Calculated properties

| Crystal | Symmetry | Functional | Result |
|---|---|---|---|
| Ga₂Yb | P6/mmm, #191 | r²SCAN | real relative permittivity (n² − k²) at 633 nm 8.4; Im(ε) at 633 nm 14 |
| Zr2Ni2AlBi | I-42d | r²SCAN | rigidity modulus 74.8 GPa; elastic modulus 187 GPa; Poisson's ratio (μ) 0.25; crystallographic density D_x 7.88 g cm⁻³; K 124 GPa; universal elastic anisotropy index 0.07 |
| Sn₂NaSb₂ | R-3m, #166 | r2SCAN+rVV10 | L* 74; a* 4; b* -8; C* value in CIELAB color space 10 |
| Pt₅RhLa₆ | C2/m, #12 | r²SCAN | La–Rh nearest-neighbor distance 2.93 Å; La–Pt nearest-neighbor distance 2.99 Å |
| Co₂PrB₂ | I4/mmm, #139 | r²SCAN | real relative permittivity (n² − k²) at 633 nm 2.8; Im(ε) at 633 nm 18 |
| Cs3Rb2KI6 | C2/m | r2SCAN shifted to the HSE06 gap + SOC | static refractive index n(0) 1.71; electronic contribution to the dielectric constant 2.91; real refractive index (589 nm) 1.74; optical birefringence (λ → ∞) 0.003; refractive-index anisotropy at 589 nm 0.004; reciprocal dispersive power 26 |
| CoAgCaCl₅ | C2/c, #15 | r2SCAN+U+rVV10 | principal component of the electric field gradient at the cobalt site 1.43 ×10²¹ V/m²; asymmetry parameter of the electric field gradient at Co 0.79; unsigned quadrupole coupling constant (QCC) of Co 14.6 MHz; highest Co NQR frequency 2.91 MHz |
| Ga₁₂MgY₄ | Im-3m, #229 | r²SCAN | PDOS(E_F) of yttrium 4d orbitals per eV per atom of Y 0.67; PDOS(E_F) of gallium 4s orbitals per eV per atom of Ga 0.067; PDOS(E_F) of gallium 4p orbitals per eV per atom of Ga 0.30 |